| compound | space group | system | functional | remark | result |
|---|---|---|---|---|---|
| zinc-blende BN | - | uniaxial strain ∥ [111]: +1.2% | non-SCC DFTB (tight binding) | - | energy relative to the unstrained cell 1.822 meV/atom; uniaxial stress, positive in tension 7.471 GPa |
| CdHg3STe3 | Amm2 | -0.8% biaxial strain in the (001) plane | PET-OMAD-S (machine-learned potential) | - | energy relative to the unstrained cell 0.412 meV/atom; mean in-plane stress, positive in tension -0.263 GPa |
| rhombohedral LiNbO3 | No. 161 | -1% (0001) biaxial strain | PET-OMat-S+D3(BJ) (machine-learned potential) | - | energy relative to the unstrained cell 1.446 meV/atom; mean in-plane stress, positive in tension -2.308 GPa |
| Sc3AlN4 | No. 12 | -0.75% (001) biaxial strain | vdW-DF2 | - | energy relative to the unstrained cell 1.631 meV/atom; mean in-plane stress, positive in tension -3.088 GPa |
| RbHgScF6 | No. 149 | uniaxial strain ∥ [11-20]: +1.2% | DFT (PBEsol) | - | energy relative to the unstrained cell 0.233 meV/atom; uniaxial stress, positive in tension 0.331 GPa |
| tetragonal perovskite BaTiO3 | - | -2.4% (110) biaxial strain, out-of-plane dimension fixed | rigid-ion Morse (force field) | doubtful | energy relative to the unstrained cell 19.73 meV/atom; mean in-plane stress, positive in tension -10.89 GPa |
| CsKPdCl4 | No. 47 | +1.5% (001) biaxial strain | PET-MAD-S 1.6 (machine-learned potential) | - | energy relative to the unstrained cell 1.253 meV/atom; mean in-plane stress, positive in tension 0.392 GPa |
| alpha-cristobalite GeO2 | - | +1% (110) biaxial strain | DFT (PBEsol) | - | energy relative to the unstrained cell 0.379 meV/atom; mean in-plane stress, positive in tension 0.410 GPa |
| Si3C | P-3m1 | +2% uniaxial strain along [11-20] | MEAM (force field) | - | energy relative to the unstrained cell 3.475 meV/atom; uniaxial stress, positive in tension 3.713 GPa |
| Sr2SnI6 | No. 12 | +1.5% (001) biaxial strain | PET-OMat-S+D3(BJ) (machine-learned potential) | - | energy relative to the unstrained cell 1.389 meV/atom; mean in-plane stress, positive in tension 0.325 GPa |
| zinc-blende GaN | - | -0.8% (001) biaxial strain | r2SCAN meta-GGA | - | energy relative to the unstrained cell 1.292 meV/atom; mean in-plane stress, positive in tension -2.191 GPa |
| rock-salt ScN | Fm-3m | +3% biaxial strain in the (110) plane, other dimensions held | PET-OMat-S (machine-learned potential) | - | energy relative to the unstrained cell 29.84 meV/atom; mean in-plane stress, positive in tension 13.04 GPa |
| Al4PAsSb2 | R3m | +2.4% shear strain between [1-100] and [11-20] | DFT (PBEsol) | - | energy relative to the unstrained cell 1.681 meV/atom; shear stress 0.889 GPa |
| MgCd3SeTe3 | No. 25 | uniaxial strain ∥ [010]: +2% | DFT (PBEsol) | - | energy relative to the unstrained cell 1.562 meV/atom; uniaxial stress, positive in tension 0.778 GPa |
| Fe2CoGe | P4/mmm | -1% biaxial strain in the (100) plane | PET-OMat-S (machine-learned potential) | - | energy relative to the unstrained cell 1.084 meV/atom; mean in-plane stress, positive in tension -1.494 GPa |
| beta-As2Te3 | - | +1.6% (0001) biaxial strain | rVV10 | - | energy relative to the unstrained cell 3.318 meV/atom; mean in-plane stress, positive in tension 1.108 GPa |
| CdHg3Te4 | Amm2 | +3.6% shear strain between [001] and [100] | HSE12 | doubtful: the result may have an error that comes from the set-up or the analysis | energy relative to the unstrained cell 4.199 meV/atom; shear stress 0.950 GPa |
| BiSeBr | No. 186 | +2.25% (0001) biaxial strain, out-of-plane dimension fixed | DFT-LDA | - | energy relative to the unstrained cell 6.920 meV/atom; mean in-plane stress, positive in tension 1.666 GPa |
| rutile SnO2 | - | uniaxial strain ∥ [110]: +1.6% | BEEF-vdW | - | energy relative to the unstrained cell 2.707 meV/atom; uniaxial stress, positive in tension 4.544 GPa |
| InAl2N3 | No. 156 | +3% [0001] uniaxial strain, lateral dimensions fixed | r2SCAN meta-GGA | - | energy relative to the unstrained cell 12.97 meV/atom; uniaxial stress, positive in tension 11.55 GPa |
| AcCuOTe | No. 129 | +2% (001) biaxial strain, out-of-plane dimension fixed | MACE-MPA-0 (machine-learned potential) | - | energy relative to the unstrained cell 9.047 meV/atom; mean in-plane stress, positive in tension 3.188 GPa |
| Mn3ZnC | No. 221 | +2.4% (110) biaxial strain, out-of-plane dimension fixed | MACE-MPA-0 (machine-learned potential) | - | energy relative to the unstrained cell 14.38 meV/atom; mean in-plane stress, positive in tension 7.862 GPa |
| Pb6SSe5 | C2/m | +1% biaxial strain in the (100) plane | DFT (PBEsol) | - | energy relative to the unstrained cell 1.278 meV/atom; mean in-plane stress, positive in tension 0.727 GPa |
| VMnAl2 | No. 216 | uniaxial strain ∥ [110]: -3% | r2SCAN meta-GGA | - | energy relative to the unstrained cell 6.736 meV/atom; uniaxial stress, positive in tension -5.519 GPa |